Simulation summary

fergusonite LaNbO$_{4}$, Cr$_{\mathrm{Nb}}$ by r²SCAN with HSE06 band edges -> transition level ε(0/-) measured from the VBM 2.97 eV, transition level ε(0/-) measured down from the CBM 2.39 eV, transition level ε(-/2-) measured from the VBM 4.14 eV, transition level ε(-/2-) measured down from the CBM 1.23 eV
Na$_{2}$Ge$_{3}$P$_{3}$ (C2/m, no. 12), O$_{\mathrm{P}}$, 4i position, fractional coordinates 0.25, 0, 0.8 by HSE06 -> transition level ε(+/-) measured from the VBM 1.15 eV, transition level ε(+/-) measured down from the CBM 0.57 eV
SrCuAs (P6$_{3}$/mmc, no. 194), Cu$_{\mathrm{i}}$ by HSE06 (remark: further charges may be stable) -> transition level ε(+/-) measured from the VBM 0.26 eV, transition level ε(+/-) measured down from the CBM 0.28 eV
Ba$_{3}$InSe$_{4}$Br (I4/mcm, no. 140), vanadium substitutional on In by DD-RSH-CAM -> transition level ε(2+/+) measured from the VBM 0.11 eV, transition level ε(2+/+) measured down from the CBM 3.62 eV, transition level ε(+/0) measured from the VBM 0.56 eV, transition level ε(0/-) measured down from the CBM 1.21 eV
MoN2 (P63/mmc), Mo vacancy by HSE06 -> transition level ε(3-/4-) measured from the VBM 1.36 eV, transition level ε(3-/4-) measured down from the CBM 0.22 eV
Ba4Bi2O (I4mm), F on O's site by r²SCAN+rVV10 with HSE06 band edges -> transition level ε(+/0) measured from the VBM 1.06 eV
Sr$_{2}$Sn (Pnma, no. 62), N$_{\mathrm{Sn}}$ by HSE06 -> transition level ε(+/0) measured from the VBM 0.34 eV, transition level ε(+/0) measured down from the CBM 0.25 eV
Sr$_{4}$As$_{2}$O (I4/mmm, no. 139), F$_{\mathrm{O}}$ by r²SCAN+rVV10 with HSE06 band edges (remark: further charges may be stable) -> transition level ε(+/0) measured from the VBM 1.82 eV
cubic In$_{2}$Ge$_{2}$O$_{7}$, Vac$_{\mathrm{Ge}}$ by r²SCAN with HSE06 band edges -> transition level ε(4+/3+) measured from the VBM 0.85 eV, transition level ε(4+/3+) measured down from the CBM 2.23 eV
SrZn2(AsO4)2 (P21/c), As vacancy, site 4e at 0.45 0.7 0.06 by HSE06 (remark: further charges may be stable) -> transition level ε(3+/2+) measured from the VBM 1.14 eV, transition level ε(3+/2+) measured down from the CBM 3.94 eV
CdSnSbP (Cc, no. 9), Nb$_{\mathrm{Sn}}$ by HSE06 -> transition level ε(+/0) measured from the VBM 0.03 eV, transition level ε(+/0) measured down from the CBM 0.56 eV
BiSb3Te6 (Cm), interstitial H by HSE06 -> transition level ε(+/-) measured from the VBM 0.35 eV, transition level ε(+/-) measured down from the CBM 0.17 eV
LaMg$_{3}$Bi$_{3}$ (R$\bar{3}$, no. 148), Zr$_{\mathrm{La}}$ by HSE06 -> transition level ε(+/0) measured from the VBM 0.42 eV, transition level ε(+/0) measured down from the CBM 0.63 eV, transition level ε(0/-) measured from the VBM 0.89 eV, transition level ε(0/-) measured down from the CBM 0.16 eV
γ-TeO$_{2}$, Vac$_{\mathrm{Te}}$ by HSE06 -> transition level ε(+/0) measured from the VBM 0.71 eV, transition level ε(+/0) measured down from the CBM 3.54 eV, transition level ε(0/4-) measured from the VBM 1.88 eV, transition level ε(0/4-) measured down from the CBM 2.36 eV
B$_{6}$P (R$\bar{3}$m, no. 166), Se$_{\mathrm{P}}$ by HSE06 -> transition level ε(+/0) measured from the VBM 2.12 eV, transition level ε(+/0) measured down from the CBM 1.09 eV, transition level ε(0/-) measured from the VBM 3.09 eV, transition level ε(0/-) measured down from the CBM 0.12 eV
Ga$_{3}$Al$_{2}$P$_{3}$S$_{3}$ (Pmm2, no. 25), Vac$_{\mathrm{S}}$, Wyckoff position 1b at (0, 0.5, 0.22) by HSE06 (remark: further charges may be stable) -> transition level ε(2+/0) measured from the VBM 0.52 eV, transition level ε(2+/0) measured down from the CBM 2.15 eV
CuNb$_{13}$O$_{33}$ (C2/m, no. 12), Vac$_{\mathrm{O}}$, 4i position, fractional coordinates 0.2, 0, 0.53 by r²SCAN with HSE06 band edges (remark: further charges may be stable; By its imaginary polar vibration the perfect crystal would distort at 0 K, and these numbers are for the undistorted form) -> transition level ε(+/0) measured from the VBM 1.97 eV
α-Ge$_{3}$N$_{4}$, Vac$_{\mathrm{Ge}}$, 6c lattice site at (0.09, 0.83, 0.3) in reduced coordinates by HSE06 -> transition level ε(2+/0) measured from the VBM 0.91 eV, transition level ε(2+/0) measured down from the CBM 2.89 eV, transition level ε(0/2-) measured from the VBM 2.85 eV, transition level ε(0/2-) measured down from the CBM 0.94 eV
tungstenite (WS$_{2}$) (P6$_{3}$/mmc, no. 194), La$_{\mathrm{W}}$ by DD-RSH-CAM (remark: further charges may be stable) -> transition level ε(0/-) measured from the VBM 0.40 eV, transition level ε(0/-) measured down from the CBM 1.21 eV, transition level ε(-/2-) measured from the VBM 0.80 eV, transition level ε(-/2-) measured down from the CBM 0.81 eV
Zn$_{3}$BeO$_{4}$ (Pmn2$_{1}$, no. 31), Al$_{\mathrm{Zn}}$, Wyckoff position 4b at (0.25, 0.33, 0.5) by r²SCAN with HSE06 band edges (remark: further charges may be stable) -> transition level ε(+/0) measured from the VBM 3.43 eV
amorphous O$_{66.67}$Hf$_{33.33}$, Cr$_{\mathrm{Hf}}$, mean across sites by HSE06 (remark: this method failed its lab check; a learned potential made the glass) -> transition level ε(2+/0) measured from the VBM 1.42 eV, transition level ε(2+/0) measured down from the CBM 4.19 eV
AgHg$_{2}$AlSe$_{4}$ (I$\bar{4}$2m, no. 121), Vac$_{\mathrm{Se}}$ by DD-RSH-CAM (remark: further charges may be stable) -> transition level ε(2+/0) measured from the VBM 0.91 eV, transition level ε(2+/0) measured down from the CBM 0.41 eV
Cs5BiMo4O16 (C2/c), Bi on Mo's site, site 8f at 0.21 0.31 0.64 by r²SCAN with HSE06 band edges -> transition level ε(3+/2+) measured from the VBM 0.99 eV
diopside (CaMgSi$_{2}$O$_{6}$) (C2/c, no. 15), Vac$_{\mathrm{Mg}}$ by HSE06 (remark: further charges may be stable) -> transition level ε(2+/0) measured from the VBM 0.99 eV, transition level ε(2+/0) measured down from the CBM 6.02 eV, transition level ε(0/2-) measured from the VBM 1.64 eV, transition level ε(0/2-) measured down from the CBM 5.37 eV